{"compound": "Cu(111) (clean surface)", "system": "tetrakis(dimethylamido)hafnium adsorbed on a full inhibitor layer of benzotriazole (bound by benzotriazole → C6H4N3* + ½ H2; 4.7 per nm²), less one molecule per cell,, 1.48 nm² cell", "method": "r2SCAN+rVV10", "nearest molecule-to-inhibitor H-H distance [angstrom]": 2.19, "height of the precursor's Hf relative to the undisturbed layer's topmost non-H atom [angstrom]": 2.9, "adsorbate net charge from Bader analysis [e]": -0.01}
{"compound": "Ru(0001) (clean surface)", "system": "trimethylaluminium adsorbed on a full inhibitor layer of butanethiol (bound by BuSH → C4H9S* + ½ H2; 5.7 per nm²), less one molecule per cell,, 1.57 nm² cell", "method": "r2SCAN+rVV10", "nearest molecule-to-inhibitor H-H distance [angstrom]": 2.19, "height of the precursor's Al relative to the undisturbed layer's topmost non-H atom [angstrom]": 1.2, "adsorbate net charge from Bader analysis [e]": 0.01}
{"compound": "W(110) (clean surface)", "system": "(cyclopentadienyl)tris(dimethylamido)hafnium adsorbed on a full inhibitor layer of trimethoxy(propyl)silane (bound by Si(nPr)(OMe)3 → SiC5H13O2* + CH2O* + ½ H2; 2.0 per nm²), 1.48 nm² cell", "method": "r2SCAN+rVV10", "nearest molecule-to-inhibitor H-H distance [angstrom]": 2.04, "height of the precursor's Hf relative to the undisturbed layer's topmost non-H atom [angstrom]": 1.3, "adsorbate net charge from Bader analysis [e]": 0.02}
{"compound": "bare TiN(100)", "system": "bis(ethylcyclopentadienyl)ruthenium adsorbed on a full inhibitor layer of pivalic acid (bound by tBuCOOH → C5H9O2* + ½ H2; 3.9 per nm²), less one molecule per cell,, 1.78 nm² cell", "method": "r2SCAN+rVV10", "remark": "its electronic state is in doubt", "nearest molecule-to-inhibitor H-H distance [angstrom]": 2.17, "height of the precursor's Ru relative to the undisturbed layer's topmost non-H atom [angstrom]": 3.0, "adsorbate net charge from Bader analysis [e]": 0.01}